{"compound": "WInO4F", "space_group": "C2/m, No. 12", "system": "neutral missing O atom (VO) (site 1 of 3), 42-atom supercell, referenced to the pure elements", "method": "mBEEF", "remark": "doubtful: it includes the strain energy of another functional's geometry", "defect formation energy [eV]": 4.86}
{"compound": "FeCa3N3", "space_group": "P63/m, No. 176", "system": "neutral missing N atom (VN), 28-atom supercell, referenced to the pure elements", "method": "BEEF-vdW", "remark": "doubtful: it includes the strain energy of another functional's geometry", "defect formation energy [eV]": 2.25}
{"compound": "InGa5AlAs7", "space_group": "R3m", "system": "neutral As vacancy (site 5 of 7), 42-atom cell, from the pure elements", "method": "r2SCAN+D3(BJ)-ATM", "remark": "doubtful: it includes the strain energy of another functional's geometry", "defect formation energy [eV]": 2.15}
{"compound": "CuNaBrI", "space_group": "P3m1, No. 156", "system": "(11-20) surface plane, 4.3 Å thick film", "method": "DFT-r2SCAN", "ionization energy [eV]": 4.88}
{"compound": "Ga5InAsSb5", "space_group": "P3m1, No. 156", "system": "neutral missing Sb atom (VSb) (site 5 of 5), 36-atom supercell, referenced to the pure elements", "method": "SCAN", "remark": "doubtful: it includes the strain energy of another functional's geometry", "defect formation energy [eV]": 1.54}
{"compound": "Sn3InAg", "space_group": "C2/m, No. 12", "system": "(001) surface plane, 17.4 Å thick film", "method": "DFT-HSE06", "calculated band gap [eV]": 0.00}
{"compound": "IrMnMoSi", "space_group": "F-43m, No. 216", "method": "TM", "remark": "doubtful: it includes the strain energy of another functional's geometry", "energy of formation [eV/atom]": -0.48}
{"compound": "Cr3N", "space_group": "P6322, No. 182", "system": "(11-20) surface plane, 4.6 Å thick film", "method": "DFT-r2SCAN", "density of states within about 0.2 eV of the Fermi level [states/eV per atom]": 0.792}